Calculated properties

When one fluorine atom incorporated on the silicon sublattice of NiSi at 4.9 Å below the Ni/Si-terminated (111) face (axis convention b < a < c) is calculated with rev-vdW-DF2, the height h of F above the top atoms of the bare surface is -5.10 angstrom, the displacement Δr of F from its nominal lattice site is 0.41 angstrom, the d_min(F–Ni) is 2.11 angstrom, the QTAIM charge of F is -0.73 e and the largest atomic displacement in the host lattice is 0.12 angstrom.
When the transition state for diffusion of F into the Si-terminated C54-TiSi2(111) surface (axes a < b < c, 1.5 F atoms/nm², between its most stable site up to 2.15 Å deep and that 2.15 to 4.3 Å deep) is calculated with rev-vdW-DF2 (remark: the clean surface is partly reconstructed), the height h of F above the top atoms of the bare surface is -2.40 angstrom, the d_min(F–Si) is 1.78 angstrom, the d_min(F–Ti) is 1.95 angstrom and the QTAIM charge of F is -0.94 e.